{"formula": "amorphous In-Ga-Zn-O (In:Ga:Zn = 3:1:2)", "case": "Ga atom (neighbours O at 1.80, 1.85 and 1.87 Å; nearest metal Zn at 2.78 Å; 1.67 Å from the defect) with the most spin in its sphere at an O vacancy (charge +1; the missing O was bonded to 2 In and 1 Ga; nearest metals Ga at 1.7 Å, In at 2.2 Å, In at 2.4 Å, Ga at 3.2 Å and Zn at 3.4 Å)", "xc": "HSE06 on r²SCAN geometries", "remark": "a learned potential made the glass; it may ionize in a larger cell; this form is never the stable one in HSE06", "s-orbital spin population in the atom's PAW sphere [electrons]": 0.065, "p-projected spin density integrated over the atomic PAW sphere [electrons]": 0.089, "local d spin magnetization in the PAW sphere [electrons]": 0.013}
{"formula": "amorphous In-Ga-Zn-O (In:Ga:Zn = 1:1:2)", "case": "Zn atom (neighbours O at 1.85, 1.92 and 2.02 Å; H at 1.65 Å; nearest metal Zn at 2.85 Å; 1.65 Å from the defect) at interstitial H (charge 0; as H on metal; nearest metals Zn at 1.6 Å, Zn at 2.1 Å, Zn at 2.8 Å, Zn at 3.2 Å and In at 3.3 Å)", "xc": "HSE06 on r²SCAN geometries", "remark": "a learned potential made the glass; the structure isn't a minimum in HSE06; this form is never the stable one in HSE06", "s-orbital spin population in the atom's PAW sphere [electrons]": 0.001, "p-projected spin density integrated over the atomic PAW sphere [electrons]": 0.024, "local d spin magnetization in the PAW sphere [electrons]": 0.097}
{"formula": "a-InGaZnO4 (cooling rate 270 K/ps)", "case": "O atom (neighbours Ga at 1.86 Å (which has 4 O), Zn at 1.92 Å (4 O), In at 2.22 Å (4 O); 2.57 Å from the defect) at an O vacancy holding one H (charge 0; as H on metal; the missing O was bonded to 2 In and 2 Zn; nearest metals Zn at 1.7 Å, Zn at 1.7 Å, In at 2.7 Å, Ga at 3.0 Å and In at 3.2 Å)", "xc": "r²SCAN", "remark": "a learned potential made the glass; the structure isn't a minimum in HSE06; it may ionize in a larger cell; this form is never the stable one in HSE06", "s-orbital spin population in the atom's PAW sphere [electrons]": 0.006, "p-projected spin density integrated over the atomic PAW sphere [electrons]": 0.066}
{"formula": "amorphous form of Ga2O3", "case": "Ga atom (neighbours O at 1.88, 1.89, 1.95, 1.98 and 2.04 Å; nearest metal Ga at 2.84 Å; 3.56 Å from the defect) at an O vacancy (charge +1; the missing O was bonded to 3 Ga; nearest metals Ga at 1.8 Å, Ga at 1.8 Å, Ga at 1.9 Å, Ga at 3.4 Å and Ga at 3.5 Å)", "xc": "LAK on r²SCAN geometries", "remark": "a learned potential made the glass; this form is never the stable one in HSE06", "s-orbital spin population in the atom's PAW sphere [electrons]": 0.002, "p-projected spin density integrated over the atomic PAW sphere [electrons]": 0.002, "local d spin magnetization in the PAW sphere [electrons]": 0.001}
{"formula": "amorphous In-Ga-Zn oxide (In:Ga:Zn = 5:1:3)", "case": "Ga atom (neighbours O at 1.80, 1.83 and 1.90 Å; H at 1.68 Å; nearest metal Zn at 3.16 Å; 1.68 Å from the defect) at an O vacancy holding one H (charge 0; as H on metal; the missing O was bonded to 2 In, 1 Ga and 1 Zn; nearest metals Ga at 2.0 Å, In at 2.1 Å, In at 2.2 Å, Zn at 2.4 Å and In at 3.4 Å)", "xc": "LAK on r²SCAN geometries", "remark": "a learned potential made the glass; this form is never the stable one in HSE06", "s-orbital spin population in the atom's PAW sphere [electrons]": 0.006, "p-projected spin density integrated over the atomic PAW sphere [electrons]": 0.013, "local d spin magnetization in the PAW sphere [electrons]": 0.004}
{"formula": "amorphous In-Ga-Zn-O (In:Ga:Zn = 2:1:1)", "case": "Zn atom (neighbours O at 1.94, 2.02 and 2.02 Å; nearest metal Zn at 2.88 Å; 1.87 Å from the defect) with the most spin in its sphere at an O vacancy (charge +1; the missing O was bonded to 2 In and 2 Zn; nearest metals Zn at 1.9 Å, Zn at 2.0 Å, In at 2.4 Å, In at 2.5 Å and Ga at 3.3 Å)", "xc": "LAK on r²SCAN geometries", "remark": "a learned potential made the glass; it may ionize in a larger cell; this form is never the stable one in HSE06", "s-orbital spin population in the atom's PAW sphere [electrons]": 0.083, "p-projected spin density integrated over the atomic PAW sphere [electrons]": 0.047, "local d spin magnetization in the PAW sphere [electrons]": -0.004}
{"formula": "amorphous In-Ga-Zn oxide (In:Ga:Zn = 4:1:1)", "case": "O atom (neighbours In at 2.07 Å (which has 5 O), In at 2.08 Å (5 O), In at 2.14 Å (6 O); 2.42 Å from the defect) at an O vacancy (charge +1; the missing O was bonded to 3 In and 1 Zn; nearest metals In at 2.0 Å, In at 2.3 Å, Zn at 2.4 Å, In at 2.4 Å and Zn at 3.2 Å)", "xc": "LAK on r²SCAN geometries", "remark": "a learned potential made the glass; it may ionize in a larger cell; this form is never the stable one in HSE06", "s-orbital spin population in the atom's PAW sphere [electrons]": 0.006, "p-projected spin density integrated over the atomic PAW sphere [electrons]": 0.042}
{"formula": "amorphous In-Ga-Zn-O (In:Ga:Zn = 5:1:6)", "case": "Ga atom (neighbours O at 1.84, 1.85, 1.86 and 1.87 Å; nearest metal Zn at 2.96 Å; 4.48 Å from the defect) at an O vacancy holding two H (charge +1; as one H on metal and a hydroxyl; the missing O was bonded to 2 In and 1 Ga; nearest metals Ga at 1.9 Å, In at 2.4 Å, In at 2.5 Å, Zn at 3.2 Å and Zn at 3.7 Å)", "xc": "r²SCAN", "remark": "a learned potential made the glass; this form is never the stable one in HSE06", "s-orbital spin population in the atom's PAW sphere [electrons]": 0.004, "p-projected spin density integrated over the atomic PAW sphere [electrons]": 0.004, "local d spin magnetization in the PAW sphere [electrons]": 0.001}
{"formula": "indium zinc oxide (amorphous, 1 In per 5 Zn)", "case": "O atom (neighbours Zn at 1.99 Å (which has 4 O), Zn at 2.00 Å (3 O), Zn at 2.01 Å (4 O), Zn at 2.15 Å (4 O); 2.68 Å from the defect) at an O vacancy (charge +1; the missing O was bonded to 4 Zn; nearest metals Zn at 1.8 Å, Zn at 2.1 Å, Zn at 2.3 Å, Zn at 2.6 Å and Zn at 3.6 Å)", "xc": "HSE06 on r²SCAN geometries", "remark": "a learned potential made the glass; it may ionize in a larger cell; this form is never the stable one in HSE06", "s-orbital spin population in the atom's PAW sphere [electrons]": 0.006, "p-projected spin density integrated over the atomic PAW sphere [electrons]": 0.035}
{"formula": "amorphous In-Ga-Zn-O (In:Ga:Zn = 3:2:1)", "case": "Zn atom (neighbours O at 1.93, 1.98, 2.00 and 2.01 Å; nearest metal In at 2.97 Å; 3.75 Å from the defect) at interstitial H (charge 0; as H on metal; nearest metals Zn at 1.7 Å, Ga at 2.5 Å, In at 2.8 Å, Ga at 2.9 Å and In at 2.9 Å)", "xc": "r²SCAN", "remark": "a learned potential made the glass; this form is never the stable one in HSE06", "s-orbital spin population in the atom's PAW sphere [electrons]": -0.001, "p-projected spin density integrated over the atomic PAW sphere [electrons]": 0.000, "local d spin magnetization in the PAW sphere [electrons]": 0.007}
{"formula": "indium zinc oxide (amorphous, 1 In per 2 Zn)", "case": "Zn atom (neighbours O at 1.96, 2.00, 2.00 and 2.02 Å; H at 1.76 Å; nearest metal Zn at 2.88 Å; 1.76 Å from the defect) at an O vacancy holding two H (charge +1; as two H on metals; the missing O was bonded to 2 In and 2 Zn; nearest metals Zn at 1.9 Å, In at 2.1 Å, In at 2.3 Å, Zn at 3.0 Å and Zn at 3.4 Å)", "xc": "r²SCAN", "remark": "a learned potential made the glass; this form is never the stable one in HSE06", "s-orbital spin population in the atom's PAW sphere [electrons]": -0.008, "p-projected spin density integrated over the atomic PAW sphere [electrons]": -0.002, "local d spin magnetization in the PAW sphere [electrons]": 0.075}
{"formula": "gallium zinc oxide (amorphous, 5 Ga per 1 Zn)", "case": "O atom (neighbours Ga at 1.83 Å (which has 4 O), Ga at 1.88 Å (4 O), Ga at 1.94 Å (3 O); 2.7 Å from the defect) at an O vacancy (charge +1; the missing O was bonded to 3 Ga; nearest metals Ga at 1.8 Å, Ga at 1.9 Å, Ga at 2.9 Å, Zn at 3.7 Å and Ga at 3.7 Å)", "xc": "HSE06 on r²SCAN geometries", "remark": "a learned potential made the glass; this form is never the stable one in HSE06", "s-orbital spin population in the atom's PAW sphere [electrons]": 0.010, "p-projected spin density integrated over the atomic PAW sphere [electrons]": 0.041}
{"formula": "amorphous In-Ga-Zn-O (In:Ga:Zn = 1:2:1)", "case": "In atom (neighbours O at 2.08, 2.13, 2.14, 2.18 and 2.20 Å; H at 2.09 Å; nearest metal Ga at 2.91 Å; 2.09 Å from the defect) at an O vacancy holding two H (charge +1; as H2; the missing O was bonded to 2 In, 1 Ga and 1 Zn; nearest metals Zn at 2.3 Å, In at 2.3 Å, In at 2.5 Å, Ga at 2.5 Å and In at 3.3 Å)", "xc": "LAK on r²SCAN geometries", "remark": "a learned potential made the glass; this form is never the stable one in HSE06", "s-orbital spin population in the atom's PAW sphere [electrons]": 0.013, "p-projected spin density integrated over the atomic PAW sphere [electrons]": 0.025, "local d spin magnetization in the PAW sphere [electrons]": 0.011}
{"formula": "indium gallium oxide (amorphous, 1 In per 1 Ga)", "case": "In atom (neighbours O at 2.12, 2.19, 2.20 and 2.33 Å; nearest metal Ga at 3.12 Å; 1.99 Å from the defect) with the most spin in its sphere at an O vacancy (charge +1; the missing O was bonded to 2 In and 1 Ga; nearest metals In at 2.0 Å, In at 3.0 Å, Ga at 3.1 Å, Ga at 3.2 Å and Ga at 3.3 Å)", "xc": "r²SCAN", "remark": "a learned potential made the glass; this form is never the stable one in HSE06", "s-orbital spin population in the atom's PAW sphere [electrons]": 0.230, "p-projected spin density integrated over the atomic PAW sphere [electrons]": 0.096, "local d spin magnetization in the PAW sphere [electrons]": -0.004}
{"formula": "amorphous In-Ga-Zn-O (In:Ga:Zn = 1:3:6)", "case": "In atom (neighbours O at 2.07, 2.16, 2.29 and 2.63 Å; nearest metal Zn at 3.20 Å; 2.04 Å from the defect) with the most spin in its sphere at an O vacancy (charge +1; the missing O was bonded to 1 In and 2 Zn; nearest metals In at 2.0 Å, Zn at 2.5 Å, Zn at 2.9 Å, Zn at 2.9 Å and Zn at 3.0 Å)", "xc": "LAK on r²SCAN geometries", "remark": "a learned potential made the glass; it may ionize in a larger cell; this form is never the stable one in HSE06", "s-orbital spin population in the atom's PAW sphere [electrons]": 0.196, "p-projected spin density integrated over the atomic PAW sphere [electrons]": 0.081, "local d spin magnetization in the PAW sphere [electrons]": -0.007}
{"formula": "amorphous In-Ga-Zn-O (In:Ga:Zn = 1:3:2)", "case": "H atom (neighbours Zn at 1.85 Å (which has 4 O); nearest O at 2.33 and 2.50 Å) with the most spin in its sphere at interstitial H (charge 0; as H on metal; nearest metals Zn at 1.9 Å, Zn at 2.5 Å, Ga at 2.5 Å, Zn at 2.7 Å and Ga at 3.0 Å)", "xc": "r²SCAN", "remark": "a learned potential made the glass; the structure isn't a minimum in HSE06; this form is never the stable one in HSE06", "s-orbital spin population in the atom's PAW sphere [electrons]": 0.284}
{"formula": "indium zinc oxide (amorphous, 5 In per 1 Zn)", "case": "In atom (neighbours O at 2.13, 2.14, 2.17, 2.22, 2.26 and 2.27 Å; nearest metal In at 3.14 Å; 3.04 Å from the defect) at interstitial H (charge 0; as H on metal; nearest metals Zn at 1.9 Å, Zn at 2.8 Å, Zn at 3.0 Å, In at 3.0 Å and In at 3.1 Å)", "xc": "LAK on r²SCAN geometries", "remark": "a learned potential made the glass; this form is never the stable one in HSE06", "s-orbital spin population in the atom's PAW sphere [electrons]": -0.002, "p-projected spin density integrated over the atomic PAW sphere [electrons]": -0.002, "local d spin magnetization in the PAW sphere [electrons]": 0.000}
{"formula": "indium zinc oxide (amorphous, 1 In per 3 Zn)", "case": "Zn atom (neighbours O at 1.89, 1.99, 2.06 and 2.09 Å; nearest metal In at 2.99 Å; 3.25 Å from the defect) at an O vacancy holding two H (charge +1; as two H on metals; the missing O was bonded to 2 In and 2 Zn; nearest metals Zn at 1.8 Å, Zn at 2.4 Å, In at 2.5 Å, In at 2.6 Å and Zn at 2.7 Å)", "xc": "r²SCAN", "remark": "a learned potential made the glass; the structure isn't a minimum in HSE06; this form is never the stable one in HSE06", "s-orbital spin population in the atom's PAW sphere [electrons]": -0.001, "p-projected spin density integrated over the atomic PAW sphere [electrons]": -0.002, "local d spin magnetization in the PAW sphere [electrons]": 0.004}
{"formula": "gallium zinc oxide (amorphous, 2 Ga per 1 Zn)", "case": "Ga atom (neighbours O at 1.79, 1.86, 1.93 and 1.96 Å; nearest metal Ga at 3.11 Å; 3.97 Å from the defect) at an O vacancy holding one H (charge 0; as H on metal; the missing O was bonded to 2 Ga and 2 Zn; nearest metals Zn at 1.7 Å, Ga at 2.1 Å, Zn at 2.4 Å, Ga at 2.5 Å and Ga at 3.5 Å)", "xc": "HSE06 on r²SCAN geometries", "remark": "a learned potential made the glass; this form is never the stable one in HSE06", "s-orbital spin population in the atom's PAW sphere [electrons]": 0.005, "p-projected spin density integrated over the atomic PAW sphere [electrons]": 0.004, "local d spin magnetization in the PAW sphere [electrons]": 0.001}
{"formula": "gallium zinc oxide (amorphous, 1 Ga per 5 Zn)", "case": "Ga atom (neighbours O at 1.85, 1.86 and 1.92 Å; nearest metal Ga at 3.12 Å; 1.73 Å from the defect) with the most spin in its sphere at an O vacancy (charge +1; the missing O was bonded to 1 Ga and 2 Zn; nearest metals Ga at 1.7 Å, Zn at 1.9 Å, Zn at 2.3 Å, Zn at 3.3 Å and Zn at 3.6 Å)", "xc": "LAK on r²SCAN geometries", "remark": "a learned potential made the glass; the structure isn't a minimum in HSE06; this form is never the stable one in HSE06", "s-orbital spin population in the atom's PAW sphere [electrons]": 0.091, "p-projected spin density integrated over the atomic PAW sphere [electrons]": 0.100, "local d spin magnetization in the PAW sphere [electrons]": 0.004}
{"formula": "indium zinc oxide (amorphous, 2 In per 1 Zn)", "case": "In atom (neighbours O at 2.15, 2.16, 2.18, 2.19 and 2.24 Å; nearest metal Zn at 3.00 Å; 3.81 Å from the defect) at an O vacancy (charge +1; the missing O was bonded to 3 In and 1 Zn; nearest metals In at 1.8 Å, In at 2.2 Å, Zn at 2.2 Å, In at 2.8 Å and In at 3.6 Å)", "xc": "HSE06 on r²SCAN geometries", "remark": "a learned potential made the glass; it may ionize in a larger cell; this form is never the stable one in HSE06", "s-orbital spin population in the atom's PAW sphere [electrons]": 0.003, "p-projected spin density integrated over the atomic PAW sphere [electrons]": 0.000, "local d spin magnetization in the PAW sphere [electrons]": 0.000}
{"formula": "amorphous In-Ga-Zn-O (In:Ga:Zn = 1:4:1)", "case": "O atom (neighbours Ga at 1.83 Å (which has 5 O), Zn at 1.94 Å (4 O), Zn at 2.04 Å (5 O); 2.35 Å from the defect) at an O vacancy holding two H (charge +1; as two H on metals; the missing O was bonded to 3 Ga and 1 Zn; nearest metals Ga at 1.8 Å, Ga at 2.0 Å, Ga at 2.4 Å, Zn at 2.5 Å and Ga at 3.5 Å)", "xc": "r²SCAN", "remark": "a learned potential made the glass; the structure isn't a minimum in HSE06; this form is never the stable one in HSE06", "s-orbital spin population in the atom's PAW sphere [electrons]": 0.004, "p-projected spin density integrated over the atomic PAW sphere [electrons]": 0.063}
{"formula": "amorphous In-Zn oxide (In:Zn = 1:1)", "case": "O atom (neighbours Zn at 1.94 Å (which has 4 O), In at 2.05 Å (4 O), In at 2.15 Å (6 O), Zn at 2.42 Å (5 O); 2.96 Å from the defect) at an O vacancy (charge +1; the missing O was bonded to 3 In; nearest metals In at 2.2 Å, In at 2.2 Å, In at 2.4 Å, Zn at 3.2 Å and Zn at 3.4 Å)", "xc": "LAK on r²SCAN geometries", "remark": "a learned potential made the glass; it may ionize in a larger cell; this form is never the stable one in HSE06", "s-orbital spin population in the atom's PAW sphere [electrons]": 0.006, "p-projected spin density integrated over the atomic PAW sphere [electrons]": 0.052}
{"formula": "amorphous In-Ga oxide (In:Ga = 3:1)", "case": "In atom (neighbours O at 2.12, 2.12, 2.18, 2.19 and 2.23 Å; nearest metal Ga at 3.30 Å; 5.07 Å from the defect) at an O vacancy (charge +1; the missing O was bonded to 4 In; nearest metals In at 2.0 Å, In at 2.2 Å, In at 2.3 Å, In at 3.0 Å and Ga at 3.2 Å)", "xc": "LAK on r²SCAN geometries", "remark": "a learned potential made the glass; it may ionize in a larger cell; this form is never the stable one in HSE06", "s-orbital spin population in the atom's PAW sphere [electrons]": 0.004, "p-projected spin density integrated over the atomic PAW sphere [electrons]": 0.000, "local d spin magnetization in the PAW sphere [electrons]": 0.000}